First-principles data

rev-vdW-DF2 gives TaHBr$_{4}$(a) + H(a) → TaBr$_{4}$(a) + H$_{2}$(a) on Al$_{3}$Ta(110) (Al-terminated) a tantalum-hydrogen distance in the activated complex (bond being broken) of 2.42 angstrom, a TS distance of the nascent H–H bond of 1.05 angstrom, a magnitude of the imaginary frequency at the transition state in the rigid-slab approximation of 1134 cm-1, a net atomic Bader charges summed over the adsorbate in the transition state of -2.37 e and a ZPVE correction to the forward barrier height of -0.09 eV.